dissociation of an isolated LaI₂(OH) molecule into LaI(OH) and I⁻ upon capture of a free electron; CCSD(T)//ωB97X-D3(BJ) (remark: not checked against measurements); thermodynamic threshold energy at 0 K: 0.95 eV
4H-SiC (P63mc), Mn on Si's site, 4H polytype, charge 0, spin 3/2, on the hexagonal site of Si, about C3v symmetry, nucleus: C with 3 Si at 1.87 to 1.89 Å and 1 Mn at 1.97 Å, 1.97 Å from the atom with the most spin, mean of 3 alike; r²SCAN on HSE06 geometries (remark: may be spin-contaminated); spin-up minus spin-down electron count in the atom's Voronoi cell: -0.096 electrons
dissociation step *cyclo[C(CH₂CH₃)(SiH₃)CHCHCHCH] → *C5H4Et + *SiH₃ on IrSi(011) (Si-terminated, axes b < a < c); harmonic transition-state theory on optB88-vdW//rev-vdW-DF2 (remark: the same calculation in rev-vdW-DF2 missed its lab check on barriers; a much lower path may exist; it probably has a faster way to split; further bonds break past the saddle); lg(k_fwd/s⁻¹) at 200 °C: 0.6; lg(k_fwd/s⁻¹) at 300 °C: 3.1; lg(k_fwd/s⁻¹) at 400 °C: 4.8; log10 kb (s⁻¹ per site, unit coverages) at 300 °C: -6.0; log10 of the reactive sticking probability at 300 °C: -1.8
rhombohedral germanium triphosphide (GeP₃) (R3̄m), r2SCAN-optimized geometry; PBEsol + Boltzmann transport with a constant relaxation time (remark: the same calculation in r2SCAN missed its lab check on Hall coefficients for a constant mean free path); ordinary low-field Hall coefficient RH for B ∥ a at 295 K (negative for electrons): -5.14 ×10⁻¹⁰ m³/C; ordinary Hall coefficient R0 in the low-field limit (T = 295 K, H ∥ c, negative for electrons): -4.49 ×10⁻¹⁰ m³/C; ordinary Hall effect (OHE) coefficient averaged over orientations at 295 K (weak field, negative for electrons): -4.93 ×10⁻¹⁰ m³/C
amorphous 1:1:4 indium-gallium-zinc oxide, O atom (bonded to 1 In, 1 Ga and 2 Zn; 3.67 Å from the defect) at an O vacancy (charge +2; the missing O was bonded to 1 Ga and 3 Zn; nearest metals Zn at 2.2 Å, Zn at 2.4 Å, Ga at 2.4 Å, Zn at 2.6 Å and Ga at 3.1 Å); r²SCAN (remark: not checked against measurements; a learned potential made the glass; without the cell's charged background, about 0.2 eV higher per unit of positive charge; with the core hole its sign may differ); initial-state O 1s core-level shift (CLS) from the mean O binding energy in the defect-free film: 0.24 eV; initial-state ΔBE(O 1s) vs. the same atom without the defect: 0.20 eV
dissociative electron ionisation of an isolated GaBr₂I molecule giving neutral GaBrI, Br⁺ and 2 outgoing electrons; CCSD(T)//ωB97X-D3(BJ) (remark: not checked against measurements); thermodynamic threshold energy at 0 K: 15.14 eV
amorphous In-Ga-Zn oxide (In:Ga:Zn = 1:1:2), O atom (bonded to 2 In and 2 Zn; 3.98 Å from the defect) at an O vacancy (charge +2; the missing O was bonded to 1 In and 3 Zn; nearest metals Zn at 2.0 Å, Zn at 2.0 Å, Zn at 2.3 Å, In at 2.4 Å and In at 3.3 Å); r²SCAN (remark: such values missed their lab check; a learned potential made the glass; includes a lasting rearrangement of the glass); oxygen-17 quadrupolar coupling C_Q: 1.52 MHz; EFG tensor asymmetry: 0.82
amorphous In-Ga-Zn oxide (In:Ga:Zn = 3:1:1), O atom (bonded to 4 In; 3.14 Å from the defect) at an O vacancy holding two H (charge +2; as one H on metal and a hydroxyl; the missing O was bonded to 3 In; nearest metals In at 1.8 Å, In at 2.5 Å, In at 2.7 Å, Zn at 3.3 Å and In at 3.5 Å); HSE06 on r²SCAN geometries (remark: such values missed their lab check; a learned potential made the glass); oxygen-17 quadrupolar coupling C_Q: 0.86 MHz
diffusion of the Sc self-interstitial along the Σ11 (113)[1-10] symmetric tilt grain boundary in L12 Al3Sc; r²SCAN (remark: not checked against measurements; a path might leave an antisite behind; may depend on the cell's width); migration activation energy Ea,m parallel to [332̄]: 2.70 eV
gaseous CrOBr3, name: tribromooxochromium; ωB97M-V//ωB97X-D3(BJ); Cr 3d component of the MO emptied upon vertical ionization: 54 %; Br 4p component of the MO emptied upon vertical ionization: 39 %; RMS radius of the vertically ionized orbital: 1.6 Å
reaction Ir(CH2CHCH2)3(g) + 21/2 H2(g) → Ir(s) + 9 CH4(g); ωB97M(2) with measured sublimation enthalpies (remark: the same calculation in ωB97M-V missed its lab check); heat of reaction at 298 K (ΔH): -9.16 eV
MoH(cyclo[CCHCHCHCH])(CO)3 adsorbed on Mo(110); optB88-vdW//rev-vdW-DF2 (remark: the same calculation in rev-vdW-DF2 missed its lab check; some starts fell apart, so it may be short-lived); formation energy ΔEf with respect to solid molybdenum and gaseous CH₄, H₂O and H₂: 6.55 eV